Calculated properties

1. (001) monoclinic BaS4SiSr surface [P2_1/m, #11], terminated by Ba over S: r²SCAN+rVV10 ESS − EV (filled surface states) 0.12 eV, average surface stress (fxx + fyy)/2 (positive in tension) 0.4 N/m
2. TmFeO3 [Pnma], (100) surface, ending in 2 O over Tm: r²SCAN+U (remark: 4f levels left out) ESS − EV (filled surface states) 0.18 eV, average surface stress (fxx + fyy)/2 (positive in tension) 0.9 N/m